First-principles data

Calculations on Na2Mn2Se3 [C2/c] with r²SCAN yield a mean Bader basin volume (Na) of 10.0 Å³, a mean Bader basin volume (Mn) of 15.1 Å³ and a mean Bader basin volume (Se) of 39.7 Å³.
Calculations on Al2 Ca3 Pt2 [Pbcm] with r²SCAN yield a plasma frequency of 2.15 eV, a rms Fermi velocity of 3.14 ×10⁵ m/s, a resistivity times mean free path of 36.9 ×10⁻¹⁶ Ω m², a lowest plasma frequency of 1.46 eV, a highest plasma frequency of 2.83 eV and a resistivity times mean free path along best axis of 24.0 ×10⁻¹⁶ Ω m².
With r²SCAN, we obtain for Au1 Ba4 Pd2 [I4̄2d] an energy of formation of -0.58 eV per atom.
Calculations on Tb1 Zn3 [Pnma] with r²SCAN (remark: metallic, and in good metals electrons carry most of the heat) yield a bulk over shear modulus of 1.87, a longitudinal sound speed of 4.12 km/s, a transverse sound speed of 2.30 km/s, a mean sound speed of 2.56 km/s, a Debye temperature of 291 K and a minimum lattice thermal conductivity of 0.71 W/(m K).
Calculations on SrB₁₂H₁₂ (strontium dodecahydro-closo-dodecaborate) [P31c] with r²SCAN yield a gap slope with pressure of 82.0 meV/GPa, a calculated gap slope with log volume of -1.78 eV, a calculated least direct gap slope with log volume of -1.67 eV and a hydrostatic bulk modulus of 21.7 GPa.
With r²SCAN, we obtain for Co1 Rh1 Sc2 [P4/mmm] a magnetisation of 0.059 T and a spin polarisation at Fermi level of 24 %.
With r²SCAN, we obtain for YCuMgSe3 [Cmcm] a distance to the next valence band of 0.07 eV.
Calculations on Pd3 Rh3 V2 [Pmmm] with r²SCAN yield a nearest neighbours (V–Rh) of 2.65 Å, a nearest neighbours (Rh–Pd) of 2.67 Å and a nearest neighbours (Pd–Pd) of 2.69 Å.
Calculations on Ca2P2S6 [R-3] with r²SCAN+rVV10 yield an electron density of states mass of 4.0 m_e, an effective density of conduction states at 300 K of 2e+20 per cm³, a distance to the next conduction band of 0.73 eV, a hole mass of 2.0 m_e, a hole density of states mass of 5.8 m_e and an effective density of valence states at 300 K of 3.5e+20 per cm³.
With r²SCAN, we obtain for Ga4 V5 [P6₃/mcm] a mean Bader basin volume (V) of 11.9 Å³ and a mean Bader basin volume (Ga) of 17.3 Å³.
With r²SCAN, we obtain for Al1 Fe2 Ni1 [P4/mmm] a states at the Fermi level of 0.71 per eV per atom.
Calculations on La3BiN [P63/mmc] with r²SCAN+rVV10 yield a log moment slope with log volume of 2.51 and a hydrostatic bulk modulus of 58.4 GPa.